First-principles data

- oxygen vacancy with an added hydrogen atom near the interface of SiO2 deposited on the polar faces of GaN, interface 2 between GaN (N face, (000-1)) and amorphous SiO2, 1.4 Å into the SiO2: TASK (remark: one site in one model; a metastable level in HSE06; the passivant doesn't stay bonded at the defect; a nearby site is lower; a lower state of another sort isn't counted; the same calculation in HSE06 missed its lab check) E(+2/+1) − EV, with EV of GaN 0.56 eV